DFT results

Formula & Space group & Case & observed & Functional & Remark & Result \\
\hline
CuIn$_4$O$_7$ & C2/m & external pressure of 8 GPa & - & DFT (r2SCAN) & - & volume per atom 11.4 Å3/atom \\
Sr2PbO4-type SnCd$_2$O$_4$ & - & - & - & DFT (r2SCAN) & - & Debye temperature Θ$_D$ from the average sound velocity 377.7 K \\
IrBa$_2$O$_4$ & I4/mmm & lattice fixed to that of Sr$_2$IrO$_4$ & - & DFT (PBEsol) & - & bulk modulus B 212 GPa \\
Np & P4/nmm & +1% biaxial strain parallel to (001) & - & v2-sregTM & - & N(E) within ~0.2 eV of E$_F$ 2.144 states/eV per atom; Fermi velocity averaged over the Fermi surface 2.071 10⁵ m/s \\
Ti$_2$AsPSe$_8$ & C2/m & -3.6% biaxial strain parallel to (001) & - & HSE06+D3(BJ) & - & calculated energy band gap 0.00 eV \\
Zn$_2$Fe$_5$Cr & I4/mmm & - & - & rVV10 & doubtful; without LO-TO splitting & maximum zone-center phonon frequency (no LO-TO splitting) 271 1/cm \\
Bi$_3$Ag$_7$ & C2/m & - & - & DFT (r2SCAN) & - & N(E) within ~0.2 eV of E$_F$ 0.338 states/eV per atom \\
In$_3$Zn$_5$La$_2$ & P$\bar{4}$m2 & - & - & DFT (r2SCAN) & doubtful & N(E) within ~0.2 eV of E$_F$ 0.317 states/eV per atom \\
C$_8$H$_{12}$N$_4$ & P$\bar{1}$ & uniaxial strain ε = -2.4% along [001] & - & vdW-DF-cx & - & calculated smallest direct gap 3.027 eV \\
NbTaLa$_2$O$_8$ & C2 & - & - & G0W0+BSE & doubtful & binding energy of the lowest Q = 0 exciton 1.045 eV; photon energy of the first optically allowed exciton resonance 5.598 eV; n(589 nm) with excitonic effects 2.132 \\
ReMoTiS$_6$ & Cm & - & - & r²SCAN+D3(BJ) & - & N(E) within ~0.2 eV of E$_F$ 0.171 states/eV per atom \\
Ta2Mn3Co & R-3m & - & - & DFT (PBEsol) & - & formation energy -0.28 eV atom⁻¹ \\
Ga$_2$AgMn & P4/mmm & - & - & DFT (PBEsol) & - & bulk modulus B 116 GPa \\
BiCoNb$_3$ & P2$_1$/m & - & - & SG4 & - & N(E) within ~0.2 eV of E$_F$ 0.757 states/eV per atom \\
Hf2ZrSe3Te3 & P3m1 & on the lattice of Hf2TiSe3Te3 & - & HSE06+D3(BJ) & - & N(E) within ~0.2 eV of E$_F$ 0.129 states/eV per atom \\
CrO3 & Pm-3m & - & CrO3 (Ama2): density 2.8 g/cm³ & DFT (PBEsol) & not the ground state & density 5.212 g/cc; nearest-neighbor distance averaged over all atoms 2.242 Å; lattice parameter along the a axis 3.170 Å; mean distance between the oxygen site and the 12 closest atoms 2.242 Å \\
CoPSe & P2$_1$/c & - & - & PET-OMat-S (machine-learned potential) & - & Voigt–Reuss–Hill shear modulus 93.83 GPa; E$_{Hill}$ 228.3 GPa; Poisson's ratio (Voigt–Reuss–Hill average) 0.216; longitudinal sound velocity v$_l$ (polycrystalline) 6.464 km s⁻¹; polycrystalline transverse sound velocity 3.888 km s⁻¹; Debye temperature Θ$_D$ from the average sound velocity 518.4 K \\
Ni$_3$Co$_3$Ru$_2$Ta$_2$Ti$_2$ & P1 & - & - & MACE-MPA-0 (machine-learned potential) & - & volume per atom 13.4 Å3/atom \\
Ag2SiSeTe2 & Cmc21 & - & - & PBE0 & - & calculated energy band gap 1.75 eV \\
CrSrF$_4$ & I4/mcm & AFM, alternating (101) planes & - & LAK & - & net magnetic moment μ 0.00 Bohr magnetons per atom \\
SnOsVLi & F$\bar{4}$3m & - & - & RPA@r²SCAN & doubtful: it includes the strain energy of another functional's geometry & formation energy -0.23 eV atom⁻¹ \\
PuNi3 & Pm-3m & - & - & AM05 & - & Fermi velocity averaged over the Fermi surface 0.939 10⁵ m/s \\
Ni$_7$Ta & Fm$\bar{3}$m & uniaxial strain ε = +1.5% along [110] & - & DFT (r2SCAN) & - & N(E) within ~0.2 eV of E$_F$ 0.855 states/eV per atom \\
Al$_2$CuRu & P4/mmm & - & - & PET-OMat-S (machine-learned potential) & - & volume per atom 13.4 Å3/atom \\
ZrPd2Cu & I4/mmm & - & - & DFT (r2SCAN) & - & N(E) within ~0.2 eV of E$_F$ 0.386 states/eV per atom; Fermi velocity averaged over the Fermi surface 5.293 10⁵ m/s \\
Ta4Sb2AsP & P-3m1 & - & - & DFT (r2SCAN) & - & N(E) within ~0.2 eV of E$_F$ 0.507 states/eV per atom; Voigt–Reuss–Hill shear modulus 36.90 GPa; E$_{Hill}$ 102.1 GPa; single-crystal elastic constant C11 159.3 GPa; single-crystal elastic constant C12 135.3 GPa; single-crystal elastic constant C13 136.2 GPa \\
Pd4InSn2Sb & I4/mmm & - & - & hybrid DFT (HSE06) & doubtful & N(E) within ~0.2 eV of E$_F$ 0.472 states/eV per atom \\
Sc$_2$TlRbSe$_4$ & P$\bar{6}$m2 & - & - & DFT (r2SCAN) & - & formation energy -1.66 eV atom⁻¹ \\
Cd$_5$HgS$_4$Te$_2$ & P3m1 & - & - & MACE-MPA-0 (machine-learned potential) & - & single-crystal elastic constant C44 11.60 GPa; Poisson's ratio (Voigt–Reuss–Hill average) 0.358; longitudinal sound velocity v$_l$ (polycrystalline) 3.338 km s⁻¹; polycrystalline transverse sound velocity 1.570 km s⁻¹; Debye temperature Θ$_D$ from the average sound velocity 169.9 K \\
HfCr2TiN2 & Pm & +1.5% shear strain between [100] and [010] & - & DFT (r2SCAN) & - & calculated energy band gap 0.00 eV \\
MgBa$_2$SO$_6$ & Fm$\bar{3}$m & - & - & HSE06@PBE & - & calculated smallest direct gap 3.417 eV \\
Ag$_7$Nb & Fm$\bar{3}$m & - & - & hybrid DFT (HSE06) & - & calculated energy band gap 0.00 eV \\